r2SCAN run on V2IrPd5 (space group Amm2) finished: density of states at the Fermi energy = 0.72 per eV per atom
r2SCAN run on V2CuAl (space group I4/mmm) finished: ε1 at 633 nm = 16, imaginary part of the dielectric constant at a wavelength of 633 nm = 26
r2SCAN run on NaPd4P2 (space group Cmmm) finished: Pd 4d PDOS at EF (states/eV/Pd atom) = 0.29, P 3p PDOS at EF (states/eV/P atom) = 0.41
r2SCAN run on LaNi2B2 (space group C2/c) finished: C11 = 271 GPa, C12 = 109 GPa, C13 = 92.7 GPa, C22 = 193 GPa, C23 = 142 GPa, C33 = 224 GPa